First-principles data

compound	space group	method	magnetic moment per atom [Bohr magnetons per atom]
GaCoZr	P6̄2m	DFT (PBE)	0.00